First-principles data

elementary step AlH(CH3)2F* + IrF5* → Ir(CH3)F5* + AlH(CH3)F* on Al/Ir-terminated IrAl(110)
functional: harmonic transition-state theory on optB88-vdW//rev-vdW-DF2
remark: the same calculation in rev-vdW-DF2 missed its lab check on barriers; a bond is so stretched that an adsorbate may be little more than its pieces; the barrier may be far too high, as the path may not begin at the reactant's lowest pose; only an estimate, as no saddle converged
log10 of the forward rate constant in s⁻¹ (200 °C, per site at unit coverages): -6.6
log10 of the forward rate constant in s⁻¹ (300 °C, per site at unit coverages): -3.0
log10 of the forward rate constant in s⁻¹ (400 °C, per site at unit coverages): -0.4
log10 of the backward rate constant in s⁻¹ (300 °C, per site at unit coverages): 3.5

*CHCF2 → *CCF2 + *H over Ir(111)
functional: harmonic transition-state theory on optB88-vdW//rev-vdW-DF2
remark: the same calculation in rev-vdW-DF2 missed its lab check on barriers
log10 of the forward rate constant in s⁻¹ (200 °C): 8.5
log10 of the forward rate constant in s⁻¹ (300 °C): 9.3
log10 of the forward rate constant in s⁻¹ (400 °C): 9.9
log10 of the backward rate constant in s⁻¹ (300 °C, per site at unit coverages): 7.5

Pca2₁ Hf0.25Zr0.75O2 with 6.25% Ce on the cation sites, zero external stress, one Zr23Hf7Ce2O64 SQS supercell, one domain, index 1 for the long axis and 3 for the polar axis, pointing along P relative to fluorite
functional: HSE06 hybrid DFT
remark: not checked against measurements
elastic constant C44: 89 GPa
elastic constant C55: 79 GPa
elastic constant C66: 118 GPa

gas-phase electron–TeO2Br collision process yielding the TeOBr⁺ fragment ion, a neutral O atom and 2 free electrons
functional: B2GP-PLYP-D3(BJ)//ωB97X-D3(BJ)
remark: not checked against measurements
thermochemical threshold energy at 0 K: 11.15 eV

amorphous In-Ga-Zn oxide (In:Ga:Zn = 1:4:1), O atom (of those within 4 Å) whose 1s level changes most at an O vacancy (charge 0)
functional: HSE06 ΔSCF on r2SCAN geometries
remark: not checked against measurements; a learned potential made the glass; some sites include a lasting rearrangement of the glass
core-level O 1s binding-energy shift (relative to its element's mean in the defect-free film, mean over 8 sites): -0.23 eV
core-level O 1s binding-energy shift (relative to its element's mean in the defect-free film, lowest of 8 sites): -1.20 eV
core-level O 1s binding-energy shift (relative to its element's mean in the defect-free film, highest of 8 sites): 0.27 eV
scatter (1σ) of the core-level O 1s binding-energy shift (over 8 sites): 0.47 eV

CuZn in Pm-3m, antiphase boundary on (110), with a shift of 1/2[1-11]
functional: r2SCAN meta-GGA
remark: rough
expansion normal to the fault: 0.03 Å

amorphous SiO2 surface with an OH density of 4.1 nm⁻², inhibitor layer of HCOOH (bound by HCOOH + OH* → CHO2* + H2O), 1.45 nm² surface unit cell
functional: rev-vdW-DF2//r2SCAN+rVV10
remark: r2SCAN+rVV10 missed its lab check on layers' densities and losses; one patch of a glass that a learned potential made; the full layer is unfavourable at 200 °C and 100 Pa; the slab has a lower form
saturation coverage (until sites run out or further molecules gain over 0.6 eV less than the first): 4.1 molecules per nm²

gas-phase dissociation Al(acac)3⁺ → Al(acac)2 + acac⁺ (rearranged), acac: acetylacetonato
functional: ωB97M-V//ωB97X-D3(BJ)
remark: not checked against measurements
dissociation energy at 0 K: 5.31 eV

non-crystalline InGaZnO4 formed by cooling at 270 kelvin per picosecond, In atom (bonded to 6 O at 2.12 to 2.32 Å), pristine, quenched model 2
functional: LAK on r2SCAN geometries
remark: such values missed their lab check, which had only other elements; a learned potential made the glass
quadrupole coupling C_Q of ¹¹⁵In: -142 MHz

adsorbate-free Ru(0001), C atom (in C4H4S; bonded to H and 2 C, and to Ru of the surface; one of 2 alike) of reacted thiophene (rearranged), surface concentration Γ = 0.99 nm⁻²
functional: PBEsol ΔSCF on r2SCAN+rVV10 geometries
remark: not checked against measurements; other products may be lower
core-level C 1s binding-energy shift (relative to C bonded to H and 2 C in gaseous thiophene, after adding the adsorbate-free surface's work function): -1.11 eV

monomeric TMA on silicon(100)-(2×1) with one Br atom on each dimer atom, undissociated, 0.85 molecules/nm²
functional: RPBE-D3//r2SCAN+rVV10
remark: not checked against measurements; counts from the monomer, though the vapour can be largely dimers; at best metastable, as a reacted form is lower in r2SCAN+rVV10
adsorption energy (negative if bound): -0.38 eV

Co solute at the fcc Rh Σ5 (001) twist boundary, on Rh sites, solute coverage 2.77 atoms/nm²
functional: PBEsol + Landauer transport
remark: the same calculation in r2SCAN missed its lab check on pure metals' clean boundaries; what a magnetic solute adds depends strongly on the functional; may not be converged
specific resistance of one spin channel alone (spin up): 0.998 fΩ m²
specific resistance of one spin channel alone (spin down): 0.891 fΩ m²

a-InGaZnO (In:Ga:Zn = 2:2:1), O atom (bonded to 1 In, 1 Ga and 1 Zn at 1.85 to 2.13 Å), pristine, quenched model 1
functional: r2SCAN with semicore states
remark: such values missed their lab check; a learned potential made the glass
quadrupole coupling C_Q of ¹⁷O: 4.97 MHz

the gas-phase ion-pair formation e⁻ + SiF2(NMe2) → SiF(NMe2)⁺ + F⁻ + e⁻
functional: CCSD(T)//ωB97X-D3(BJ)
remark: not checked against measurements
thermochemical threshold energy at 0 K: 10.01 eV

beta-silicon nitride, Be_Si, 1E20 defects/cc, defect charge -2, free-carrier scattering off
functional: r2SCAN + T-matrix and Boltzmann transport
remark: this method missed its lab check on dopants that give free carriers; the defect's scattering is probably a little low; the change in the bonds probably reaches beyond the atoms calculated; this method makes the pure crystal's conductivity far too high
mean phonon-defect scattering rate from the force-constant change alone (2 THz): 0.097 ns⁻¹
mean phonon-defect scattering rate from the force-constant change alone (3 THz): 1.2 ns⁻¹
mean phonon-defect scattering rate from the force-constant change alone (4 THz): 1.9 ns⁻¹
mean phonon-defect scattering rate from the force-constant change alone (6 THz): 26 ns⁻¹
mean phonon-defect scattering rate from the force-constant change alone (8 THz): 66 ns⁻¹
mean phonon-defect scattering rate from the force-constant change alone (12 THz): 120 ns⁻¹

clean tungsten (110) surface, reaction Hf(NMe2)4 → C8H23HfN4* + H* (by C-H scission; Hf(NMe2)4 = tetrakis(dimethylamido)hafnium) at a full inhibitor layer of butylamine (bound by BuNH2 → C4H10N* + ½ H2; 6.1 per nm²), 1.48 nm² surface unit cell
functional: optB88-vdW//r2SCAN+rVV10
remark: not checked against measurements; from a constrained structure, not a true saddle; the inhibitors move aside, over an unknown barrier
transition-state energy (relative to the separated reactants): 6.46 eV
activation barrier (from the adsorbed state): 7.24 eV
shift of the transition-state energy by the inhibitor (inhibited less uninhibited surface, each at its best site): 9.38 eV

TiO2 (anatase, 8 f.u.) with Ti partially replaced by 1 In and 1 V, stress-free, lowest-energy arrangement identified
functional: HSE06 on r2SCAN+rVV10 geometries
remark: the same calculation in r2SCAN+rVV10 missed its lab check; these methods wrongly put other TiO2 phases below rutile
energy relative to the rutile phase: -62.2 meV per formula unit

2D NbOBr2 (monolayer, NbOI2 prototype), in a form with no polar shift, on its own relaxed lattice
functional: DFT (PBEsol)
remark: not checked against measurements
energy relative to the polar form: 9.32 meV per 8-atom cell

pristine C54-TiSi2(001), reaction Hf(NMe2)4 → C8H23HfN4* + H* (by C-H scission; Hf(NMe2)4 = tetrakis(dimethylamido)hafnium) at a full inhibitor layer of pyridine (bound by pyridine → C5H4N* + H*; 3.8 per nm²), 1.57 nm² surface unit cell
functional: r2SCAN+rVV10
remark: not checked against measurements; the slab has a lower form
transition-state energy (relative to the separated reactants): 1.79 eV
activation barrier (from the adsorbed state): 2.53 eV
shift of the transition-state energy by the inhibitor (inhibited less uninhibited surface, each at its best site): 4.25 eV
reaction energy (from the separated reactants to the adsorbed products): 0.76 eV

amorphous Y2Si2O7, reaction Y-O + H2O → Y-OH + H-O of one molecule with one Y-O bond, mean over 3 typical bonds
functional: PBE0-D3(BJ) on r2SCAN+rVV10 geometries
remark: barely checked against measurements; a learned potential made the glass; probably about 0.2 eV too low, to judge by coupled cluster on molecules; the search is unsure in glasses with a metal; many such bonds gave no path; at some sites the attacked bond doesn't fully break; at some sites the H passes by way of another atom
transition-state energy (relative to the free gas and the empty glass): 0.73 eV

polar o-phase (Pca21) HfO2 (001) film with 6 layers of metal ions and vacuum on both sides, polar axis c, 1×2 cell, with 2 × (OH⁻ added on the positive face and H⁺ added on the negative face), doped with 1 La for Hf and 1 interstitial H per 52 Å² cell, dopants in the outermost cation layer at the polarization's positive face
functional: LDA on r2SCAN+rVV10 geometries
remark: not checked against measurements; includes a lasting rearrangement of the host
solution energy (taking up hexagonal La2O3 and H2O and giving off monoclinic HfO2): -1.976 eV per La

gaseous Ti(OMe)3(SMe), name: (methanethiolato)trimethoxotitanium
functional: ωB97X-D3(BJ)
Hirshfeld charge on the Ti atom: 0.56 e
least positive Hirshfeld charge on one methoxo ligand: -0.14 e
most positive Hirshfeld charge on one methoxo ligand: -0.12 e
Hirshfeld charge on the methanethiolato ligand: -0.15 e

monoclinic hafnia in P2_1/c, no. 14, C_O, O site with 4 Hf ligands, mean bond length 2.20 Å, net spin moment 1 μB when the charge is -1 and 0 μB when it is -2
functional: DD-r2SCAN
remark: one charge is never the lowest (negative U)
transition level above valence band (-1/-2): 3.52 eV
transition level below conduction band (-1/-2): 3.06 eV

a free-standing (101) film of 6 cation layers cut from tetragonal (P42/nmc) Hf0.5Zr0.5O2, indexed on a 3.6 × 3.6 × 5.2 Å cell, Hf and Zr in alternate planes, bare, doped with 1 Ge for Hf per 45 Å² cell, dopants in the outermost cation layer
functional: r2SCAN+rVV10
remark: not checked against measurements
solution energy (taking up rutile GeO2 and giving off monoclinic HfO2): 0.193 eV per Ge
change on doping in the vacuum-level step (face near the dopants minus far face): -0.01 eV

adsorbed CH3CCHC(CH2)O on Mo(110)
functional: rev-vdW-DF2
remark: this method missed its lab check
formation energy (against CH4(g), H2O(g) and H2(g)): 2.43 eV

a-InGaZnO (In:Ga:Zn = 3:1:2), Ga atom (bonded to 4 O; 3.00 Å from the defect) at interstitial H (charge +1; as a hydroxyl; nearest metals In at 2.6 Å, In at 2.7 Å, In at 2.7 Å, Zn at 2.9 Å and Ga at 3.0 Å)
functional: r2SCAN meta-GGA
remark: such values missed their lab check; a learned potential made the glass; the structure isn't a minimum in HSE06
quadrupole coupling C_Q of ⁷¹Ga: -12.2 MHz
field-gradient asymmetry η: 0.67

SnO2 (P42/mnm) with Ta on 6.25% of the Sn sites (1.7×10²¹ cm⁻³), periodic array of neutral dopants, at the undoped r2SCAN lattice, no spin-orbit coupling
functional: TASK on r2SCAN geometries
remark: not checked against measurements; one dopant per cell can't show mixed charge states; dopant states pin the Fermi level, so the carrier count is an estimate
number of free electrons per dopant: 0.74

conversion of aqueous [Cu(H2O)6]²⁺ to [Cu(C7H6N2)(OH)(H2O)4]⁺ by uptake of C7H5N2⁻ and loss of H2O, ligand, in any protonation state: benzimidazole
functional: ωB97M-V/SMD//B3LYP-D4 with no outer waters
remark: this method missed its lab check; the method's mean absolute error on like measurements is 8.1 log units
log10 of the binding constant at 25 °C: 15.0
standard Gibbs energy of reaction at 25 °C: -85.4 kJ/mol

clean (111) surface of platinum, one impact of a neutral 14.3 eV Xe atom, angle to normal: 45°, impact parameters: 1.71 Å and 0.47 Å (two top-layer Pt atoms), slab temperature: 0 K, depth origin: topmost host atom, positive downward
functional: r2SCAN molecular dynamics
remark: one trajectory, not a mean
kinetic energy of the slab (at 90.2 fs): 1.35 eV
kinetic energy of the slab (at 108.3 fs): 2.46 eV
kinetic energy of the slab (at 116.3 fs): 3.08 eV
kinetic energy of the slab (at 129.1 fs): 4.04 eV
kinetic energy of the slab (at 168.3 fs): 2.74 eV
kinetic energy of the slab (at 206.7 fs): 2.19 eV

gas-phase ion-pair formation e⁻ + InMeI2 → InMeI⁺ + I⁻ + e⁻
functional: CCSD(T)//ωB97X-D3(BJ)
remark: not checked against measurements
thermochemical threshold energy at 0 K: 6.53 eV

Ti3Pt5 in Ibam, no. 72, r2SCAN-relaxed structure, a < c < b
functional: HSE06 hybrid DFT
product ρλ of resistivity and mean free path (constant mean free path, along a): 16.9 ×10⁻¹⁶ Ω m²
product ρλ of resistivity and mean free path (constant mean free path, along b): 24.2 ×10⁻¹⁶ Ω m²
product ρλ of resistivity and mean free path (constant mean free path, along c): 23.4 ×10⁻¹⁶ Ω m²
product ρλ of resistivity and mean free path (constant mean free path, from the conductivity's mean over directions): 21.0 ×10⁻¹⁶ Ω m²

copper in Fm-3m, no. 225, unsupported (111) film with a thickness of 4.95 nm, made, 24 monolayers, 300 K, transport along [1-21]
functional: PBEsol on rescaled r2SCAN geometries
remark: not checked against measurements
ballistic conductance per width: 69.0 G₀/nm
ballistic conductance per cross-sectional area: 1.08 ×10¹⁵ S/m²
ratio to the bulk's ballistic conductance per area: 0.953
ratio to the bulk's conductivity (at the same constant relaxation time): 0.929